Relaxed structures from a DFT study of Cu on Zn's site in Zn4SeS3 (P-43m)

They can include metastable forms and reference structures, such as a clean host or a free molecule. Learned potentials proposed many of the starting structures, and made any amorphous part.

A periodic cell (CuS18Se6Zn23, charge -1), relaxed in r2SCAN with forces of up to 0.13 eV/Å left:
48
Lattice="-5.4591 -5.4591 5.4591 -5.4591 5.4591 5.4591 -5.4591 0 -10.9182" pbc="T T T"
S -8.178 0.002 -8.195
Zn -6.836 1.433 -6.882
Zn -9.478 -1.413 -6.842
Se -5.459 -0.002 -5.47
S -8.189 2.732 -5.461
Se -10.868 -5.411 -5.412
S -8.212 -2.75 -5.446
Zn -6.885 -1.42 -4.098
Zn -9.518 1.407 -4.062
Zn -12.284 4.089 -4.092
Cu -9.476 -4.006 -4.013
Zn -12.299 -1.414 -4.021
S -10.901 -2.75 -2.753
S -5.469 -2.731 -2.735
S -13.648 0.004 -2.72
S -8.189 -0.006 -2.734
S -2.728 -0.004 -2.733
S -10.916 2.732 -2.734
S -5.455 2.725 -2.735
Zn -6.888 -4.089 -1.432
Zn -15.006 -1.368 -1.367
Zn -9.553 -1.419 -1.428
Zn -4.059 -1.411 -1.409
Zn -12.336 1.437 -1.379
Zn -6.863 1.395 -1.409
Zn -9.495 4.083 -1.431
S -8.19 -2.731 -0.011
Se -10.923 -0.001 -0.002
Se -5.456 -0.005 -0.001
S -8.191 2.723 -0.002
Zn -9.519 -4.065 1.387
Zn -12.346 -1.376 1.419
Zn -6.86 -1.415 1.399
Zn -9.529 1.396 1.397
Zn -4.045 1.4 1.402
Zn -6.858 4.051 1.399
S -5.458 -2.728 2.738
S -13.67 0.016 2.704
S -8.19 -0.006 2.729
S -5.455 2.725 2.729
Zn -6.827 -4.097 4.088
Zn -9.517 -1.41 4.067
Zn -6.854 1.396 4.064
S -8.177 -2.731 5.46
Se -10.918 0.002 5.46
Se -5.457 -0.01 5.459
S -8.189 2.726 5.46
Zn -9.516 1.398 6.874

A periodic cell (CuS18Se6Zn23, charge +1), relaxed in r2SCAN:
48
Lattice="-5.4591 -5.4591 5.4591 -5.4591 5.4591 5.4591 -5.4591 0 -10.9182" pbc="T T T"
Zn -6.852 -1.384 -9.478
S -8.205 -0.008 -8.169
Zn -6.895 1.391 -6.833
S -8.215 -2.801 -5.475
Se -5.476 -0.028 -5.453
Se -10.874 -5.385 -5.393
S -8.206 2.721 -5.436
Zn -6.892 -1.448 -4.05
Zn -9.526 1.376 -4.053
Cu -9.485 -3.985 -4.007
S -10.949 -2.796 -2.745
S -8.207 -0.039 -2.731
S -2.719 -0.005 -2.698
S -10.907 2.72 -2.728
S -5.476 2.714 -2.723
Zn -6.874 -4.075 -1.409
Zn -9.532 -1.45 -1.415
Zn -14.966 -1.375 -1.364
Zn -4.07 -1.412 -1.39
Zn -12.317 1.387 -1.422
Zn -6.871 1.382 -1.391
Zn -9.517 4.058 -1.402
S -8.21 -2.76 -0.001
Se -10.935 -0.028 -0.01
Se -5.471 -0.012 0.015
S -8.195 2.725 0.003
Zn -9.534 -4.076 1.419
Zn -12.333 -1.407 1.421
Zn -6.888 -1.414 1.399
Zn -9.526 1.382 1.388
Zn -4.08 1.4 1.421
Zn -6.868 4.05 1.412
S -5.471 -2.736 2.727
S -13.69 0.011 2.694
S -8.199 -0.004 2.738
S -10.922 2.712 2.728
S -5.463 2.75 2.772
Zn -6.869 -4.029 4.075
Zn -9.533 -1.406 4.061
Zn -4.075 -1.423 4.063
Zn -6.87 1.393 4.072
S -8.212 -2.735 5.473
Se -10.93 -0.007 5.464
Se -5.469 -0.029 5.468
S -8.167 2.75 5.477
Zn -6.877 -1.421 6.868
Zn -9.525 1.404 6.859
S -8.197 -0.009 8.186

A periodic cell (CuS18Se6Zn23, charge +1, atomic moments summing to 1.6 μB), relaxed in r2SCAN:
48
Lattice="-5.4591 -5.4591 5.4591 -5.4591 5.4591 5.4591 -5.4591 0 -10.9182" pbc="T T T"
Zn -6.848 -1.378 -9.5
S -8.192 -0.01 -8.173
Zn -6.888 1.399 -6.833
S -8.18 -2.792 -5.46
Se -10.913 -0.024 -5.452
Se -5.466 -0.013 -5.461
Se -10.861 -5.392 -5.4
S -8.199 2.735 -5.448
Zn -6.865 -1.428 -4.05
Zn -9.515 1.388 -4.06
Cu -9.494 -3.957 -4.016
S -10.94 -2.782 -2.742
S -8.189 -0.024 -2.736
S -2.712 -0.004 -2.715
S -10.902 2.735 -2.745
S -5.469 2.731 -2.738
Zn -6.861 -4.044 -1.417
Zn -14.957 -1.368 -1.382
Zn -9.514 -1.433 -1.418
Zn -4.052 -1.4 -1.393
Zn -12.292 1.398 -1.426
Zn -6.862 1.396 -1.405
Zn -9.515 4.08 -1.421
S -8.196 -2.746 -0.005
Se -10.91 -0.015 -0.022
Se -5.464 -0.001 0.002
S -8.188 2.746 -0.02
Zn -9.52 -4.066 1.414
Zn -12.317 -1.39 1.395
Zn -6.866 -1.406 1.397
Zn -9.509 1.398 1.384
Zn -4.07 1.396 1.417
Zn -6.854 4.056 1.401
S -5.455 -2.742 2.726
S -13.671 0.04 2.675
S -8.188 -0.002 2.725
S -10.902 2.728 2.725
S -5.45 2.75 2.755
Zn -6.865 -4.035 4.065
Zn -9.52 -1.403 4.05
Zn -4.065 -1.425 4.065
Zn -6.857 1.397 4.057
Se -10.926 0.004 5.444
S -8.204 -2.738 5.466
S -8.159 2.745 5.465
Zn -9.509 1.41 6.845
Zn -6.876 -1.411 6.852
S -8.185 0.005 8.179

A periodic cell (CuS18Se6Zn23, charge +3), relaxed in r2SCAN:
48
Lattice="-5.4591 -5.4591 5.4591 -5.4591 5.4591 5.4591 -5.4591 0 -10.9182" pbc="T T T"
Zn -6.937 -1.398 -9.327
Zn -6.993 1.297 -6.802
S -8.095 -2.661 -5.592
Se -5.449 -0.003 -5.494
S -8.229 2.733 -5.447
Se -10.919 -4.558 -4.542
Cu -8.624 -4.249 -4.248
Zn -9.563 1.352 -4.086
Zn -6.796 -1.389 -4.042
Zn -4.055 1.344 -4.028
S -11.196 -2.997 -2.987
S -8.161 0.012 -2.787
S -10.87 2.752 -2.771
S -2.685 -0.005 -2.672
S -5.431 2.69 -2.745
Zn -12.246 1.394 -1.488
Zn -6.802 -4.011 -1.4
Zn -4.047 -1.398 -1.386
Zn -6.843 1.413 -1.411
Zn -9.522 3.996 -1.346
Zn -9.207 -1.191 -1.191
S -8.184 -2.793 0.015
Se -5.511 -0.054 -0.028
Se -10.926 -0.034 -0.049
S -8.174 2.706 0.007
Zn -12.245 -1.487 1.379
Zn -6.877 -1.419 1.414
Zn -9.503 1.386 1.395
Zn -4.191 1.37 1.366
Zn -6.887 4.087 1.376
S -5.479 -2.777 2.725
S -8.192 -0.007 2.725
S -10.886 2.724 2.712
S -5.524 2.737 2.731
S -13.543 -0.13 2.789
S -2.875 -0.007 2.75
Zn -3.835 3.795 3.777
Zn -6.985 -3.893 4.022
Zn -9.568 -1.359 4.004
Zn -4.179 -1.428 4.04
Zn -6.892 1.384 4.076
S -8.341 -2.726 5.444
Se -10.927 0.009 5.452
Se -5.503 -0.033 5.461
S -8.114 2.805 5.485
Zn -7.017 -1.364 6.755
Zn -9.52 1.449 6.788
S -8.224 0.031 8.179

A periodic cell (CuS18Se6Zn23, charge +3, atomic moments summing to 1.5 μB), relaxed in r2SCAN:
48
Lattice="-5.4591 -5.4591 5.4591 -5.4591 5.4591 5.4591 -5.4591 0 -10.9182" pbc="T T T"
Zn -6.855 -1.394 -9.486
Zn -6.874 1.385 -6.852
Se -10.916 -0.017 -5.458
Se -5.462 -0.012 -5.466
S -8.188 2.728 -5.463
Se -10.853 -5.395 -5.393
S -8.216 -2.767 -5.445
Zn -9.517 1.404 -4.06
Cu -9.471 -4.003 -4.012
Zn -6.87 -1.42 -4.039
S -10.905 -2.772 -2.769
S -8.188 -0.011 -2.734
S -2.705 -0.001 -2.707
S -10.913 2.73 -2.729
S -5.464 2.727 -2.732
Zn -6.859 -4.031 -1.414
Zn -14.947 -1.387 -1.396
Zn -9.493 -1.425 -1.415
Zn -4.052 -1.398 -1.401
Zn -12.314 1.389 -1.419
Zn -6.852 1.414 -1.393
Zn -9.516 4.049 -1.401
S -8.2 -2.751 -0.004
Se -10.922 -0.016 -0.018
Se -5.459 -0.006 0.005
S -8.184 2.735 -0.006
Zn -9.523 -4.068 1.418
Zn -12.314 -1.415 1.395
Zn -6.87 -1.407 1.396
Zn -9.504 1.394 1.385
Zn -4.069 1.409 1.42
Zn -6.862 4.062 1.4
S -5.455 -2.738 2.722
S -13.683 0.016 2.682
S -8.184 -0.009 2.729
S -2.734 -0.004 2.732
S -10.905 2.722 2.717
S -5.457 2.755 2.752
Zn -9.52 -1.399 4.05
Zn -4.076 -1.41 4.044
Zn -6.873 1.414 4.043
Zn -6.872 -4.015 4.056
Se -10.925 0.004 5.446
S -8.201 -2.733 5.47
S -8.159 2.75 5.462
Zn -6.874 -1.403 6.849
Zn -9.509 1.418 6.845
S -8.193 0.003 8.176

A periodic cell (CuS18Se6Zn23, charge -3), relaxed in r2SCAN:
48
Lattice="-5.4591 -5.4591 5.4591 -5.4591 5.4591 5.4591 -5.4591 0 -10.9182" pbc="T T T"
Zn -6.809 -1.323 -9.558
Zn -9.487 -1.415 -6.865
Zn -6.835 1.352 -6.814
S -8.184 -2.777 -5.604
S -8.192 2.761 -5.514
Se -10.832 -5.379 -5.378
Se -5.565 -0.102 -5.35
Se -10.888 0.003 -5.435
Zn -9.515 1.537 -4.062
Zn -4.127 1.312 -4.035
Zn -7.23 -1.765 -3.682
Cu -9.012 -3.548 -3.555
S -11.061 -2.778 -2.745
S -2.697 0.006 -2.685
S -8.181 0.239 -2.728
S -10.961 2.758 -2.729
Zn -7.258 -3.65 -1.794
Zn -9.149 -1.756 -1.769
Zn -3.989 -1.404 -1.367
Zn -12.273 1.346 -1.386
Zn -6.854 1.526 -1.388
Zn -9.561 4.089 -1.354
Se -10.812 -0.104 -0.106
Se -5.473 0.002 -0.007
S -8.171 2.764 0.056
S -8.203 -2.762 0.216
Zn -9.501 1.317 1.335
Zn -12.281 -1.37 1.36
Zn -4.057 1.41 1.395
Zn -6.812 4.134 1.382
Zn -6.84 -1.414 1.458
S -10.873 -2.7 2.744
S -5.444 -2.742 2.745
S -13.664 -0.149 2.719
S -2.754 0.008 2.711
S -10.695 2.7 2.737
S -5.453 2.75 2.726
S -8.143 0.007 2.768
Zn -6.797 -4.109 4.122
Zn -9.559 -1.327 4.107
Zn -6.826 1.414 4.085
S -8.212 -2.721 5.428
Se -11.005 0.103 5.38
S -8.153 2.723 5.505
Zn -9.56 1.356 6.829
Zn -6.878 -1.421 6.871
S -8.206 0 8.154
Zn -9.565 -1.324 9.551

A periodic cell (CuS18Se6Zn23, charge -2, atomic moments summing to 0.5 μB), relaxed in r2SCAN with forces of up to 0.13 eV/Å left:
48
Lattice="-5.4591 -5.4591 5.4591 -5.4591 5.4591 5.4591 -5.4591 0 -10.9182" pbc="T T T"
Zn -6.804 -1.337 -9.569
Zn -9.492 -1.413 -6.862
Zn -6.843 1.389 -6.854
S -8.183 -2.743 -5.528
S -8.191 2.737 -5.491
Se -10.819 -5.373 -5.363
Se -5.508 -0.053 -5.406
Se -10.904 -0.005 -5.447
Zn -9.51 1.468 -4.055
Zn -12.328 -1.421 -4.045
Zn -4.076 1.35 -4.04
Zn -6.989 -1.543 -3.947
Cu -9.067 -3.621 -3.613
S -10.98 -2.742 -2.731
S -2.696 0.006 -2.704
S -8.186 0.088 -2.725
S -10.951 2.731 -2.733
Zn -7.064 -3.887 -1.603
Zn -9.422 -1.525 -1.521
Zn -4.009 -1.396 -1.382
Zn -12.327 1.381 -1.399
Zn -6.868 1.459 -1.401
Zn -9.537 4.051 -1.393
Se -10.876 -0.044 -0.042
Se -5.462 0.004 -0.004
S -8.182 2.739 0.032
S -8.204 -2.73 0.104
Zn -12.315 -1.408 1.394
Zn -6.843 -1.408 1.434
Zn -9.504 1.364 1.383
Zn -4.053 1.407 1.405
Zn -6.837 4.1 1.379
S -10.888 -2.73 2.738
S -5.455 -2.741 2.739
S -13.661 -0.098 2.723
S -2.735 0.002 2.715
S -10.806 2.733 2.732
S -5.457 2.749 2.724
S -8.163 0.001 2.754
Zn -6.794 -4.117 4.128
Zn -9.542 -1.368 4.084
Zn -6.834 1.41 4.072
S -8.204 -2.729 5.44
Se -10.99 0.078 5.385
S -8.164 2.727 5.481
Zn -9.546 1.38 6.836
S -8.214 -0.005 8.163
Zn -9.57 -1.34 9.567

A periodic cell (CuS18Se6Zn23, atomic moments summing to 0.8 μB), relaxed in r2SCAN with forces of up to 0.12 eV/Å left:
48
Lattice="-5.4591 -5.4591 5.4591 -5.4591 5.4591 5.4591 -5.4591 0 -10.9182" pbc="T T T"
Zn -6.829 -1.366 -9.5
Zn -9.511 -1.41 -6.861
Zn -6.862 1.409 -6.855
S -8.218 -2.774 -5.481
Se -5.464 -0.017 -5.462
S -8.188 2.729 -5.45
Se -10.86 -5.379 -5.408
Zn -12.316 -1.409 -4.053
Zn -6.888 -1.434 -4.081
Zn -9.518 1.393 -4.061
Cu -9.469 -3.998 -4.008
S -10.937 -2.775 -2.763
S -8.194 -0.022 -2.737
S -2.711 0.003 -2.715
S -10.904 2.731 -2.731
S -5.457 2.721 -2.733
Zn -6.875 -4.079 -1.421
Zn -14.954 -1.364 -1.373
Zn -9.535 -1.437 -1.429
Zn -4.061 -1.403 -1.404
Zn -12.315 1.41 -1.408
Zn -6.862 1.391 -1.407
Zn -9.496 4.067 -1.407
S -8.198 -2.744 -0.011
Se -10.921 -0.018 -0.015
Se -5.459 0 0.003
S -8.181 2.724 0.004
Zn -9.522 -4.072 1.401
Zn -12.325 -1.393 1.417
Zn -6.873 -1.405 1.39
Zn -9.524 1.391 1.388
Zn -4.06 1.411 1.408
Zn -6.854 4.058 1.402
S -5.462 -2.724 2.719
S -13.67 -0.001 2.703
S -8.189 0.004 2.728
S -2.732 0.006 2.733
S -10.922 2.723 2.723
S -5.448 2.755 2.757
Zn -6.845 -4.04 4.072
Zn -9.522 -1.401 4.054
Zn -6.856 1.401 4.064
S -8.194 -2.725 5.458
Se -10.916 0.002 5.456
Se -5.458 -0.009 5.456
S -8.163 2.757 5.467
Zn -9.514 1.412 6.854
S -8.183 0.007 8.18

A periodic cell (CuS18Se6Zn23, charge +2, atomic moments summing to 0.8 μB), relaxed in r2SCAN:
48
Lattice="-5.4591 -5.4591 5.4591 -5.4591 5.4591 5.4591 -5.4591 0 -10.9182" pbc="T T T"
Zn -6.921 -1.346 -9.351
Zn -6.971 1.275 -6.854
S -8.102 -2.675 -5.574
Se -5.426 0.013 -5.49
S -8.188 2.706 -5.465
Se -11.045 -4.712 -4.71
Cu -8.764 -4.252 -4.252
Zn -6.789 -1.403 -4.079
Zn -9.555 1.373 -4.084
S -11.185 -3.107 -3.107
S -8.135 0.024 -2.799
S -5.436 2.7 -2.753
S -10.871 2.763 -2.769
S -2.683 0.005 -2.662
Zn -12.244 1.421 -1.466
Zn -6.807 -4.038 -1.424
Zn -4.047 -1.399 -1.383
Zn -6.838 1.426 -1.404
Zn -9.497 4.024 -1.372
Zn -9.164 -1.162 -1.176
S -8.153 -2.784 0.018
Se -10.916 -0.029 -0.05
Se -5.51 -0.043 -0.014
S -8.167 2.724 0.011
Zn -9.493 -4.094 1.437
Zn -12.256 -1.464 1.38
Zn -6.863 -1.413 1.443
Zn -9.502 1.395 1.385
Zn -4.182 1.384 1.389
Zn -6.871 4.101 1.39
S -8.195 0.01 2.73
S -10.883 2.731 2.712
S -5.49 -2.775 2.752
S -13.542 -0.112 2.77
S -2.909 -0.022 2.769
S -5.524 2.744 2.758
Zn -3.806 3.797 3.784
Zn -9.591 -1.344 3.995
Zn -6.956 -3.927 4.108
Zn -4.174 -1.441 4.086
Zn -6.9 1.394 4.104
S -8.379 -2.703 5.436
Se -10.917 0.028 5.464
Se -5.516 -0.029 5.489
S -8.133 2.803 5.507
Zn -7.02 -1.409 6.765
Zn -9.521 1.448 6.83
S -8.194 0.029 8.181

A periodic cell (CuS18Se6Zn23, charge +2, atomic moments summing to 2.3 μB), relaxed in r2SCAN:
48
Lattice="-5.4591 -5.4591 5.4591 -5.4591 5.4591 5.4591 -5.4591 0 -10.9182" pbc="T T T"
Zn -6.871 -1.405 -9.485
Zn -6.888 1.377 -6.839
Se -5.474 -0.019 -5.453
Se -10.877 -5.405 -5.393
S -8.222 -2.778 -5.435
S -8.203 2.726 -5.449
Zn -9.528 1.379 -4.051
Cu -9.492 -4.015 -4.011
Zn -6.881 -1.428 -4.032
S -10.917 -2.781 -2.753
S -8.193 -0.017 -2.718
S -2.727 -0.013 -2.707
S -10.92 2.727 -2.723
S -5.477 2.718 -2.724
Zn -6.867 -4.047 -1.401
Zn -14.969 -1.399 -1.39
Zn -9.505 -1.434 -1.404
Zn -4.064 -1.404 -1.388
Zn -12.319 1.381 -1.408
Zn -6.865 1.398 -1.384
Zn -9.523 4.048 -1.394
S -8.207 -2.756 0.007
Se -10.929 -0.023 -0.006
Se -5.474 -0.016 0.012
S -8.198 2.727 0.002
Zn -9.53 -4.074 1.427
Zn -12.328 -1.416 1.408
Zn -6.878 -1.413 1.408
Zn -9.513 1.388 1.402
Zn -4.085 1.399 1.42
Zn -6.873 4.053 1.409
S -5.47 -2.752 2.734
S -13.683 0.022 2.703
S -8.197 -0.018 2.736
S -2.749 -0.013 2.74
S -10.919 2.716 2.729
S -5.472 2.741 2.757
Zn -6.886 -4.043 4.064
Zn -9.533 -1.405 4.056
Zn -4.09 -1.425 4.059
Zn -6.88 1.394 4.057
S -8.214 -2.743 5.472
Se -10.934 -0.008 5.457
Se -5.471 -0.022 5.468
S -8.176 2.734 5.47
Zn -6.884 -1.418 6.855
Zn -9.526 1.404 6.854
S -8.204 -0.007 8.188

A periodic cell (CuS36Se12Zn47, charge -1), relaxed in r2SCAN:
96
Lattice="5.4591 10.9182 5.4591 5.4591 5.4591 -10.9182 -5.4591 10.9182 -5.4591" pbc="T T T"
Cu 1.447 17.831 -14.927
S 0 13.66 -13.652
Zn 1.425 15.011 -12.341
S 2.739 8.199 -10.916
Se 0.003 10.928 -10.916
S 2.728 13.649 -10.922
Se -0.002 16.383 -10.921
S 2.725 19.11 -10.928
Zn 4.089 9.502 -9.48
Zn 1.411 12.326 -9.513
Zn -1.396 14.986 -9.524
Zn 4.053 14.978 -9.532
Zn 1.4 17.778 -9.531
Zn 4.047 20.433 -9.537
S 2.739 5.468 -8.184
S 5.471 8.18 -8.2
S -2.725 10.928 -8.18
S 2.726 10.926 -8.184
S 0.002 13.651 -8.197
S 5.458 13.655 -8.195
S 2.729 16.383 -8.188
S 5.46 19.119 -8.194
S 2.732 21.841 -8.186
Zn 4.09 6.897 -6.877
Zn 1.395 9.527 -6.857
Zn 6.829 9.499 -6.886
Zn 4.06 12.32 -6.86
Zn 1.389 14.98 -6.866
Zn 6.858 14.982 -6.864
Zn 4.063 17.785 -6.862
Zn 1.396 20.44 -6.864
Zn 6.866 20.439 -6.851
Zn 4.07 23.252 -6.866
Zn -1.417 12.357 -6.829
Se 0.002 5.468 -5.457
S -2.733 8.201 -5.46
S 2.721 8.19 -5.458
Se -0.001 10.923 -5.462
Se 5.459 10.93 -5.452
S 2.725 13.651 -5.462
S 8.188 13.656 -5.46
Se 0.008 16.389 -5.459
Se 5.459 16.385 -5.457
S 2.734 19.115 -5.459
Se -5.418 10.975 -5.418
S -2.741 13.639 -5.447
Zn 4.053 9.52 -4.072
Zn 1.388 12.319 -4.059
Zn 6.866 12.326 -4.059
Zn -1.426 14.958 -4.09
Zn 4.055 14.981 -4.065
Zn 9.554 15.023 -4.098
Zn 1.401 17.786 -4.052
Zn 6.879 17.782 -4.056
Zn 1.406 6.866 -4.048
Zn -1.422 9.553 -4.036
Zn 4.058 20.456 -4.05
S 0.003 2.74 -2.721
S -2.727 5.463 -2.729
S 2.736 5.467 -2.734
S -0.004 8.19 -2.732
S 5.458 8.192 -2.735
S -2.742 10.931 -2.743
S 2.731 10.923 -2.731
S -0.009 13.651 -2.735
S 5.46 13.656 -2.727
S -2.73 16.373 -2.731
S 2.733 16.382 -2.727
S -0.001 19.116 -2.731
S 5.459 19.109 -2.735
Zn 1.439 4.043 -1.37
Zn -1.386 6.856 -1.387
Zn 4.059 6.861 -1.4
Zn 1.388 9.519 -1.408
Zn -1.427 12.294 -1.428
Zn 4.057 12.325 -1.399
Zn 1.382 14.974 -1.414
Zn 6.869 14.997 -1.402
Zn -1.415 17.781 -1.416
Zn 4.053 17.793 -1.39
Zn 1.362 20.483 -1.365
Se 0.005 5.452 0.004
S 2.725 8.195 -0.002
Se 0.003 10.922 0.002
Se 5.462 10.926 -0.001
S 8.184 13.649 -0.001
S 2.725 13.658 -0.001
Se -0.003 16.385 -0.004
Zn 1.403 6.849 1.402
Zn 4.056 9.523 1.398
Zn 1.405 12.314 1.405
Zn 6.862 12.323 1.419
Zn 4.068 14.978 1.405
Zn 1.404 17.789 1.404
S 2.73 10.921 2.729
Zn 4.091 12.293 4.09

A periodic cell (CuS36Se12Zn47, charge +1, atomic moments summing to 1.6 μB), relaxed in r2SCAN:
96
Lattice="5.4591 10.9182 5.4591 5.4591 5.4591 -10.9182 -5.4591 10.9182 -5.4591" pbc="T T T"
Se 0.051 16.447 -16.325
Cu 1.445 17.812 -14.926
S 0.011 13.657 -13.646
Zn 1.414 14.983 -12.312
Se -0.004 10.924 -10.916
Se 5.467 10.922 -10.908
S 2.73 13.647 -10.913
Se 0.003 16.378 -10.915
S 2.724 19.096 -10.934
Se 5.461 21.833 -10.912
Zn 4.049 9.515 -9.522
Zn 1.402 12.316 -9.509
Zn -1.411 14.969 -9.527
Zn 4.058 14.977 -9.518
Zn 1.405 17.775 -9.511
Zn 4.047 20.427 -9.531
S 2.732 5.467 -8.184
S 5.454 8.163 -8.227
S -2.725 10.929 -8.183
S 2.73 10.922 -8.18
S -0.005 13.655 -8.183
S 5.467 13.655 -8.183
S 2.729 16.378 -8.181
S 5.452 19.108 -8.193
S 2.731 21.835 -8.192
Zn 4.065 6.853 -6.855
Zn 1.391 9.511 -6.867
Zn 6.857 9.494 -6.885
Zn 4.07 12.32 -6.855
Zn 1.397 14.984 -6.853
Zn 6.863 14.986 -6.856
Zn 1.388 20.433 -6.87
Zn 6.848 20.438 -6.868
Zn 4.062 23.237 -6.863
Zn -1.394 12.315 -6.847
Zn 4.066 17.775 -6.85
Se 0.005 5.463 -5.458
S 2.732 8.193 -5.463
Se 0.005 10.919 -5.453
Se 5.478 10.913 -5.469
S -2.767 13.621 -5.46
S 2.727 13.646 -5.461
S 8.215 13.673 -5.451
Se 5.464 16.381 -5.45
S 2.714 19.101 -5.462
S 8.178 19.114 -5.459
S -2.728 8.201 -5.446
Se -0.01 16.372 -5.438
Zn 1.41 6.855 -4.052
Zn 4.063 9.521 -4.065
Zn 1.408 12.317 -4.053
Zn 6.878 12.322 -4.058
Zn -1.426 14.954 -4.06
Zn 4.049 14.979 -4.067
Zn 4.042 20.432 -4.073
Zn -1.392 9.524 -4.043
Zn 9.537 15.001 -4.038
Zn 1.401 17.781 -4.038
Zn 6.861 17.783 -4.048
S -2.728 5.464 -2.726
S 2.739 5.46 -2.725
S 0.006 8.187 -2.726
S 5.455 8.185 -2.734
S -2.746 10.921 -2.749
S 2.738 10.918 -2.731
S -0.016 13.636 -2.735
S 5.455 13.642 -2.743
S -2.721 16.378 -2.719
S 2.728 16.381 -2.721
S 0.008 19.132 -2.701
S 5.445 19.115 -2.732
Zn 1.393 4.054 -1.406
Zn -1.39 6.855 -1.389
Zn 4.064 6.859 -1.387
Zn 1.401 9.516 -1.401
Zn -1.403 12.288 -1.404
Zn 4.068 12.313 -1.393
Zn 1.385 14.972 -1.409
Zn 6.844 14.971 -1.414
Zn -1.384 17.778 -1.383
Zn 4.063 17.782 -1.389
Zn 1.42 20.461 -1.378
S 2.737 8.195 0.01
Se 0.007 10.915 0.006
Se 5.469 10.92 0.005
S 2.723 13.648 -0.008
S 8.184 13.653 -0.013
Zn 1.412 6.862 1.413
Zn 4.063 9.528 1.406
Zn 1.41 12.319 1.411
Zn 6.868 12.323 1.404
Zn 4.047 14.979 1.387
Zn 1.407 17.776 1.407
S 2.747 10.93 2.748
S 5.457 13.657 2.719
Zn 4.074 12.339 4.075

A periodic cell (CuS36Se12Zn47, atomic moments summing to 0.8 μB), relaxed in r2SCAN:
96
Lattice="5.4591 10.9182 5.4591 5.4591 5.4591 -10.9182 -5.4591 10.9182 -5.4591" pbc="T T T"
S 0.009 13.656 -13.643
Zn 1.423 15 -12.317
Se 0.004 10.919 -10.915
S 2.736 13.645 -10.914
Se 0.003 16.377 -10.909
S 2.724 19.098 -10.93
Zn 4.057 9.511 -9.519
Zn 1.414 12.317 -9.51
Zn -1.404 14.976 -9.528
Zn 4.065 14.975 -9.52
Zn 1.407 17.772 -9.512
Zn 4.051 20.425 -9.534
S 2.733 5.46 -8.177
S 5.431 8.155 -8.211
S -2.719 10.917 -8.189
S 2.735 10.918 -8.181
S 0.006 13.653 -8.198
S 5.473 13.655 -8.18
S 2.735 16.375 -8.182
S 5.453 19.104 -8.191
S 2.739 21.833 -8.189
Zn 1.392 9.518 -6.864
Zn 6.843 9.485 -6.885
Zn -1.383 12.324 -6.862
Zn 4.069 12.316 -6.857
Zn 1.395 14.98 -6.861
Zn 6.868 14.99 -6.852
Zn 4.063 17.772 -6.854
Zn 1.39 20.437 -6.87
Zn 6.85 20.436 -6.868
Zn 4.07 23.238 -6.859
Zn 4.061 6.866 -6.84
Se 0.004 5.46 -5.457
S -2.724 8.196 -5.452
S 2.721 8.194 -5.453
Se 0.009 10.918 -5.459
Se 5.478 10.915 -5.465
S -2.754 13.613 -5.49
S 2.727 13.644 -5.464
S 8.217 13.668 -5.454
Se 5.464 16.38 -5.451
S 2.717 19.102 -5.466
S 8.18 19.111 -5.464
Se -5.412 10.988 -5.415
Se -0.006 16.372 -5.442
Zn 4.059 9.52 -4.066
Zn 1.405 12.311 -4.055
Zn 6.88 12.322 -4.054
Zn -1.427 14.943 -4.075
Zn 4.049 14.977 -4.071
Zn 4.053 20.431 -4.074
Zn 1.408 6.858 -4.046
Zn -1.398 9.541 -4.039
Cu -4.031 12.375 -4.031
Zn 9.546 15.008 -4.045
Zn 1.405 17.779 -4.04
Zn 6.871 17.778 -4.049
S -2.723 5.458 -2.725
S 2.738 5.458 -2.726
S 0.004 8.186 -2.725
S 5.455 8.186 -2.732
S -2.742 10.926 -2.742
S 2.736 10.914 -2.727
S -0.011 13.638 -2.736
S 5.453 13.644 -2.743
S -2.727 16.363 -2.727
S 2.73 16.373 -2.722
S 0.005 19.126 -2.705
S 5.453 19.105 -2.736
Zn 1.398 4.052 -1.406
Zn -1.385 6.854 -1.386
Zn 4.062 6.857 -1.392
Zn 1.398 9.516 -1.397
Zn -1.408 12.291 -1.408
Zn 4.063 12.313 -1.401
Zn 1.386 14.966 -1.41
Zn 6.847 14.973 -1.409
Zn -1.393 17.765 -1.395
Zn 4.061 17.779 -1.392
Zn 1.415 20.466 -1.375
Se 0.012 5.456 0.011
S 2.738 8.196 0.011
Se 0.011 10.917 0.011
Se 5.467 10.922 0.003
S 2.728 13.645 -0.009
S 8.183 13.646 -0.009
Se 0.007 16.373 0.006
Zn 1.411 6.857 1.41
Zn 4.067 9.53 1.407
Zn 1.41 12.32 1.409
Zn 6.869 12.319 1.409
Zn 4.051 14.976 1.389
Zn 1.412 17.78 1.411
S 2.747 10.929 2.746
S 5.454 13.65 2.719
Zn 4.078 12.331 4.078

A periodic cell (CuS18Se6Zn23, charge +2, net moment 3 μB), relaxed in HSE06:
48
Lattice="-5.4591 -5.4591 5.4591 -5.4591 5.4591 5.4591 -5.4591 0 -10.9182" pbc="T T T"
Zn -6.878 -1.411 -9.472
Zn -6.901 1.359 -6.828
Se -5.48 -0.025 -5.451
S -8.204 2.719 -5.45
Se -10.866 -5.383 -5.378
S -8.207 -2.784 -5.443
Se -10.927 -0.023 -5.446
Zn -9.533 1.379 -4.053
Cu -9.488 -3.996 -3.994
Zn -6.877 -1.427 -4.016
S -10.944 -2.777 -2.745
S -8.2 -0.014 -2.721
S -2.717 -0.013 -2.697
S -10.924 2.725 -2.723
S -5.478 2.718 -2.716
Zn -6.866 -4.03 -1.398
Zn -14.953 -1.404 -1.394
Zn -9.491 -1.44 -1.403
Zn -4.069 -1.396 -1.383
Zn -12.306 1.363 -1.42
Zn -6.862 1.39 -1.382
Zn -9.536 4.043 -1.39
S -8.212 -2.762 0.02
Se -10.923 -0.032 -0.016
Se -5.473 -0.012 0.016
S -8.191 2.736 -0.008
Zn -9.533 -4.08 1.439
Zn -12.311 -1.434 1.388
Zn -6.875 -1.406 1.405
Zn -9.501 1.387 1.39
Zn -4.097 1.398 1.43
Zn -6.871 4.056 1.407
S -5.47 -2.753 2.723
S -13.665 0.012 2.694
S -8.2 -0.016 2.735
S -2.757 -0.02 2.747
S -10.907 2.708 2.724
S -5.476 2.754 2.768
Zn -6.891 -4.021 4.061
Zn -9.531 -1.404 4.057
Zn -4.109 -1.425 4.057
Zn -6.874 1.387 4.057
Se -10.945 -0.007 5.444
S -8.225 -2.748 5.481
S -8.167 2.742 5.461
Zn -6.893 -1.407 6.839
Zn -9.528 1.41 6.836
S -8.21 -0.001 8.177
